## trigonal Ge2VSbTe5 (P3m1), biaxial ε∥ = -1.6%, (0001) plane
revPBE results
net moment: 0.23 μB/atom

## orthorhombic ordered Hf0.25Zr0.5Ti0.25O2 (Pmm2)
HSE results
calculated smallest direct gap: 3.781 eV